First-principles data

r2SCAN+rVV10 run on free-standing wurtzite (P6_3mc) AlN(101̄0) slab with 4 cation layers, unpassivated (remark: not checked against measurements) finished: separation of cation layers 1 and 2 (layer 1 outermost, mean of the two faces) = 2.611 angstrom, separation of cation layers 2 and 3 (layer 1 outermost, mean of the two faces) = 2.664 angstrom
r2SCAN+rVV10 run on unsupported (100) nanosheet comprising 6 cationic layers of antipolar Pbca-ZrO₂, Miller indices refer to a 10.1 × 5.3 × 5.1 Å cell, 2×1 supercell, clean surfaces (remark: not checked against measurements) finished: separation of cation layers 1 and 2 (layer 1 outermost, mean of the two faces) = 2.391 angstrom, separation of cation layers 2 and 3 (layer 1 outermost, mean of the two faces) = 2.710 angstrom, separation of cation layers 3 and 4 (layer 1 outermost, mean of the two faces) = 2.330 angstrom
r2SCAN+rVV10 run on isolated slab with 6 metal-atom layers built from bulk ferroelectric Pca21 Hf₀.₅Zr₀.₅O₂ in the (010) orientation, pristine surfaces, 1×2 lateral cell, c-axis polarization, Hf and Zr occupying alternate cation planes (remark: not checked against measurements; it may have no barrier to the lower form; only metastable) finished: separation of cation layers 1 and 2 (layer 1 outermost, mean of the two faces) = 2.264 angstrom, separation of cation layers 2 and 3 (layer 1 outermost, mean of the two faces) = 2.702 angstrom, separation of cation layers 3 and 4 (layer 1 outermost, mean of the two faces) = 2.327 angstrom
r2SCAN+rVV10 run on isolated slab with 5 metal-atom layers built from bulk ferroelectric Pca21 HfO₂ in the (100) orientation, polar along c, both faces bare (remark: not checked against measurements) finished: separation of cation layers 1 and 2 (layer 1 outermost, mean of the two faces) = 2.651 angstrom, separation of cation layers 2 and 3 (layer 1 outermost, mean of the two faces) = 2.642 angstrom
r2SCAN+rVV10 run on a free-standing (110) film of 16 cation layers cut from rock salt (Fm-3m) MgO, bare (remark: not checked against measurements) finished: separation of cation layers 1 and 2 (layer 1 outermost, mean of the two faces) = 1.283 angstrom, separation of cation layers 2 and 3 (layer 1 outermost, mean of the two faces) = 1.576 angstrom, separation of cation layers 3 and 4 (layer 1 outermost, mean of the two faces) = 1.446 angstrom, separation of cation layers 4 and 5 (layer 1 outermost, mean of the two faces) = 1.495 angstrom, separation of cation layers 5 and 6 (layer 1 outermost, mean of the two faces) = 1.474 angstrom, separation of cation layers 6 and 7 (layer 1 outermost, mean of the two faces) = 1.484 angstrom
r2SCAN+rVV10 run on free-standing (100)-oriented anatase TiO₂ film (I41/amd, 9 cation layers thick), unpassivated (remark: not checked against measurements) finished: separation of cation layers 1 and 2 (layer 1 outermost, mean of the two faces) = 1.638 angstrom, separation of cation layers 2 and 3 (layer 1 outermost, mean of the two faces) = 2.073 angstrom, separation of cation layers 3 and 4 (layer 1 outermost, mean of the two faces) = 1.798 angstrom, separation of cation layers 4 and 5 (layer 1 outermost, mean of the two faces) = 1.918 angstrom
r2SCAN+rVV10 run on free-standing (100) film of 8 cation layers cut from body-centred tetragonal (P42/mnm) GaN, indices in the a, b, c = 5.5, 5.5, 3.2 Å setting, adsorbate-free (remark: not checked against measurements) finished: separation of cation layers 1 and 2 (layer 1 outermost, mean of the two faces) = 2.620 angstrom, separation of cation layers 2 and 3 (layer 1 outermost, mean of the two faces) = 2.709 angstrom, separation of cation layers 3 and 4 (layer 1 outermost, mean of the two faces) = 2.727 angstrom, separation of cation layers 4 and 5 (layer 1 outermost, mean of the two faces) = 2.730 angstrom
r2SCAN+rVV10 run on a free-standing (0001) film of 2 cation layers cut from wurtzite (P63mc) ZnO, 2×2 cell, with 2 × (F⁻ added on the positive face and H⁺ added on the negative face) per 36 Å² cell (remark: not checked against measurements) finished: cation layer 1–2 spacing (numbering from the +P face) = 2.598 angstrom
r2SCAN+rVV10 run on free-standing α-Al₂O₃(0001) thin film (corundum, R3̄c, 8 cation layers), lattice allowed to relax in the film plane, areas evaluated as cut, nothing adsorbed, axes of the 4.8 × 4.8 × 13.0 Å cell (remark: not checked against measurements) finished: separation of cation layers 1 and 2 (layer 1 outermost, mean of the two faces) = 1.700 angstrom, separation of cation layers 2 and 3 (layer 1 outermost, mean of the two faces) = 2.221 angstrom, separation of cation layers 3 and 4 (layer 1 outermost, mean of the two faces) = 2.168 angstrom, separation of cation layers 4 and 5 (layer 1 outermost, mean of the two faces) = 2.140 angstrom
r2SCAN+rVV10 run on free-standing (01-11) film of 6 cation layers cut from hexagonal (P-3m1) La2O3, indexed on a 3.9 × 3.9 × 6.1 Å cell, 2×1 cell, with 1 × (O replaced by 2 F) on each face per 55 Å² cell (remark: not checked against measurements) finished: separation of cation layers 1 and 2 (layer 1 outermost, mean of the two faces) = 2.945 angstrom, separation of cation layers 2 and 3 (layer 1 outermost, mean of the two faces) = 3.018 angstrom, separation of cation layers 3 and 4 (layer 1 outermost, mean of the two faces) = 2.953 angstrom